{"formula": "Hf4TaC5", "sg": "R-3m", "xc": "DFT-PBEsol", "calculated band gap [eV]": 0.00}
{"formula": "ordered Ga0.8Al0.2N", "sg": "R3m", "xc": "SevenNet-0+D3(BJ) (machine-learned potential)", "remark": "without LO-TO splitting", "highest Γ-point phonon frequency [cm⁻¹]": 739}
{"formula": "CoVRhO4", "sg": "Imma", "xc": "PBE+U", "E_f [eV per atom]": -1.73}
{"formula": "Cd3Zn5S8", "sg": "P3m1", "xc": "DFT-PBEsol", "V/N [Å³/atom]": 21.2}